Computed values

Y2SnBr2 (P-3m1), no spin by r²SCAN => volumetric mass density 4.68 g cm⁻³, cohesion energy 4.38 eV per atom
Ta2Nb4OsAu2 (I4/mmm), (109) surface by r²SCAN => work function φ 4.45 eV
TlAg3O3 (R3m) by r²SCAN => total magnetic moment per atom 0.00 μB/atom
Co5H3 (C2/m) by GGA-PBE => total magnetic moment per atom 0.84 μB/atom
LiCo2F5 (I4_1/amd) by r²SCAN+U => average volume per atom 13.0 A^3/atom
AgMg2AlS4 (I-4) by r²SCAN => average volume per atom 22.0 A^3/atom
MgFeP (P4/nmm) by r²SCAN+rVV10 => average volume per atom 14.7 A^3/atom
LiNbSe2 (P6_3/mmc) by HSE06+D3 => total magnetic moment per atom 0.00 μB/atom
Th3As4 (I-43d), gap: HSE06, wavelength: 589, thickness: 500 by an independent-particle absorption spectrum (r²SCAN, shifted to HSE06's gap) => computed absorption onset offset E_onset − Eg 0.24 eV, difference in optical absorption threshold between polarizations 0.00 eV, linear absorption coefficient at a wavelength of 589 nm 33.01 per μm, photovoltaic efficiency limit for an absorber thickness of 500 nm 16.7 %, refractive index n (λ = 589 nm) 4.00, optical birefringence at 589 nm 0.000
LiAlS2 (R-3m) by HSE06 => average volume per atom 15.8 A^3/atom
NbOCl3 (P-42_1m) by r²SCAN+rVV10 => computed direct band gap 3.22 eV
Na3Fe4O8 (C2/m) by r²SCAN+U => average volume per atom 11.2 A^3/atom
LiAlTe2 (Pna2_1) by HSE06 => computed direct band gap 3.28 eV
Rb6K3Rh2O9 (C2/m) by r²SCAN => total magnetic moment per atom 0.00 μB/atom
Ba3Ru2Nb2O12 (P4/mmm) by r²SCAN => largest atomic magnetic moment 1.13 Bohr magnetons, spontaneous magnetization 0.19 T, modulus of the electron spin polarization P(EF) 92 %, energy by which FM order is favored over the best competing order 1 meV per magnetic atom
Cs2KOsO4(O2) (Imm2) by r²SCAN => average volume per atom 19.0 A^3/atom